Q: What does DFT (LDA) give for tetragonal (P42/nmc) HfO2 with Si on 9.38% of the cation sites (stress-free, one quasi-random Hf29Si3O64 cell) (remark: the same calculation in r2SCAN+rVV10 missed its lab check; the polar phase is strongly distorted; the tetragonal cell is distorted, and is tetragonal only on average)?
A: The energy difference from the polar Pca2_1 phase, E − E(Pca2_1) is -38.3 meV per formula unit.

Q: What does ωB97X-D3(BJ) give for gaseous TeEt2 (name: diethyltellurium)?
A: The zero-point vibrational energy (ZPVE) is 3.594 eV.

Task: estimate the HSE06 on r2SCAN geometries result for an O atom (bonded to 4 In; to 3 In without the defect; 2.96 Å from the defect) at an O vacancy (charge +2; the missing O was bonded to 4 In; nearest metals In at 2.1 Å, In at 2.2 Å, In at 2.3 Å, In at 2.7 Å and In at 3.5 Å) in amorphous In2O3 (remark: such values missed their lab check; a learned potential made the glass; the structure isn't a minimum in HSE06; includes a lasting rearrangement of the glass).
Answer: ¹⁷O NMR quadrupolar coupling parameter C_Q 3.41 MHz

Q: What does HSE06 on r2SCAN geometries give for an O atom (bonded to 1 In and 2 Ga; 2.77 Å from the defect) at interstitial H (charge -1; as a hydroxyl; nearest metals Ga at 2.3 Å, Ga at 2.4 Å, Ga at 2.5 Å, In at 2.5 Å and In at 2.8 Å) in amorphous 2:3:1 indium-gallium-zinc oxide (remark: such values missed their lab check; a learned potential made the glass; it may ionize in a larger cell; metals trap two of the electrons, and in HSE06 such forms are almost never as stable as charge +1)?
A: The ¹⁷O NMR quadrupolar coupling parameter C_Q is 4.96 MHz.